Simulation summary

amorphous In-Ga-Zn oxide (In:Ga:Zn = 4:2:3), O atom (bonded to 3 In; 3.84 Å from the defect) at an O vacancy (charge 0; the missing O was bonded to 3 In; nearest metals In at 1.6 Å, In at 2.0 Å, In at 2.2 Å, Ga at 3.0 Å and Zn at 3.2 Å)
functional: r²SCAN
remark: such values missed their lab check; a learned potential made the glass
nuclear quadrupole coupling constant C_Q of ¹⁷O: 6.06 MHz
quadrupolar asymmetry parameter η_Q: 0.20

lead (Pb) in Fm-3m, no. 225, 1/6[11-2](111) slip
functional: PBEsol on r²SCAN geometries
remark: not checked against measurements
γ_usf with in-plane atomic positions held fixed and relaxation along the plane normal: 48.6 mJ/m²
generalized stacking fault energy (GSFE) at the end of the slip path, relaxed only normal to the fault plane: 36.3 mJ/m²

a-InGaZnO (In:Ga:Zn = 1:1:2), Zn atom (bonded to 4 O; 3.56 Å from the defect) at an O vacancy (charge 0; the missing O was bonded to 1 Ga and 3 Zn; nearest metals Ga at 1.4 Å, Zn at 1.7 Å, Zn at 2.0 Å, Zn at 2.2 Å and In at 2.9 Å)
functional: r²SCAN
remark: such values missed their lab check; a learned potential made the glass
C_Q(⁶⁷Zn): 11.7 MHz
quadrupolar asymmetry parameter η_Q: 0.72

(001)-oriented SrVO3/P4mm-KNbO3/SrVO3 heterostructure with SrO-terminated electrodes under short-circuit boundary conditions, 17 cation planes thick, ending in NbO2, cubic perovskite SrVO3 strained to fit the film, abrupt single-domain model, planes counted from the interface that the polarization points away from
functional: r²SCAN+rVV10
remark: not checked against measurements
electronic density of states D(E_F) in cation layer 7: 0.14 per eV per cation
electronic density of states D(E_F) in cation layer 8: 0.0027 per eV per cation
electronic density of states D(E_F) in cation layer 9: 0.25 per eV per cation
electronic density of states D(E_F) in cation layer 10: 0.0048 per eV per cation
electronic density of states D(E_F) in cation layer 11: 0.46 per eV per cation
electronic density of states D(E_F) in cation layer 12: 0.0080 per eV per cation

the gas-phase dissociative ionization e⁻ + Zr(OMe)3 → Zr(OMe)2⁺ + OCH3 + 2 e⁻
functional: PBE0-D3(BJ)//ωB97X-D3(BJ)
remark: not checked against measurements
thermochemical threshold at 0 K: 10.71 eV

gas-phase reaction Pd(Me-amd)2 → Pd(Me-amd) + Me-amd, Me-amd: N,N'-dimethylacetamidinato
functional: ωB97M-V//PBE0-D3(BJ)
remark: not checked against measurements; unsure, as CCSD(T) disagrees
bond dissociation enthalpy (BDE) at 298 K: 317.4 kJ mol⁻¹
reaction Gibbs free energy at 298 K and 1 bar: 251 kJ mol⁻¹
reaction Gibbs free energy at 500 K and 1 bar: 204 kJ mol⁻¹
reaction Gibbs free energy at 700 K and 1 bar: 156 kJ mol⁻¹

amorphous HfO2 surface with an OH density of 6.7 nm⁻², bis(ethylcyclopentadienyl)ruthenium adsorbed, A = 1.19 nm², P = 10 Pa
functional: transition-state theory on ωB97M-V//r²SCAN+rVV10
remark: not checked against measurements; crowded by its periodic images; one patch of a glass that a learned potential made
log10(equilibrium coverage) of the molecularly adsorbed species at 250 °C, as a fraction of sites and with reactions neglected: -0.3

Si in Fd-3m, recoiling Si atom, bonded to 4 Si, 144-atom cell at 0 K, kicked about 3° off [211], 22° from pointing at a bonded neighbour, on a line that passes 0.9 Å from the Si atom 2.2 Å ahead, one trajectory after a recoil of 15.7 eV
functional: r²SCAN molecular dynamics
instantaneous KE of the primary recoil (t = 3.27 fs): 14.73 eV
instantaneous KE of the primary recoil (t = 5.54 fs): 12.65 eV
instantaneous KE of the primary recoil (t = 8.03 fs): 9.17 eV
instantaneous KE of the primary recoil (t = 11.06 fs): 5.28 eV
instantaneous KE of the primary recoil (t = 16.67 fs): 3.35 eV
instantaneous KE of the primary recoil (t = 24.75 fs): 2.24 eV